DFT results

PBEsol ΔSCF on r2SCAN+rVV10 geometries run on O-covered Ir(111) (0.25 ML, fcc sites, 2×2), surface Ir atom (bonded to O and 9 Ir, and to I of the adsorbate; 1.1 Å below the adsorbate-free surface's top heavy atom; one of 3 alike) beside intact adsorbed HfI4, coverage = 0.98/nm2 (remark: its lab check passed, but had no case like this; partly dissociated, with a bond stretched by over 18%; at best metastable, as a reacted form is lower; a bond of the surface opens) finished: Ir 4f7/2 core-level binding energy relative to EF (calibrated against one experimental peak) = 60.70 eV, ΔBE(Ir 4f7/2) vs. the substrate peak = -0.11 eV